DFT results

crystal	case	theory	remark	lattice thermal conductivity at 300 K with defect scattering from the mass difference only [W m⁻¹ K⁻¹]
3C-carborundum	beryllium atom occupying a carbon lattice site, charge state +4, off-site Be (interstitial–vacancy-like), free-carrier scattering neglected, defect concentration 1×10²⁰ cm⁻³	r2SCAN + T-matrix and Boltzmann transport	this method missed its lab check on dopants that give free carriers; may not be converged in the phonon mesh	502